Calculated properties

crystal	space group	system	functional	remark	Fermi-contact hyperfine coupling a for silicon-29 [MHz]	anisotropic part b of the silicon-29 hyperfine interaction (where A∥ = a + 2b) [MHz]
diamond cubic Si	Fd-3m	Cu on Si's site, charge 0, spin 1/2, about Cs symmetry, nucleus: Si with 3 Si at 2.34 to 2.37 Å and 1 Cu at 2.37 Å, with the most spin, mean of 2 alike	HSE06 hybrid DFT	not the lowest state that a search found; not HSE06's ground state; may be spin-contaminated; sensitive to the k-mesh; rough, as it's sensitive to the k-mesh; the isotropic part lacks core polarization	-115	-27.7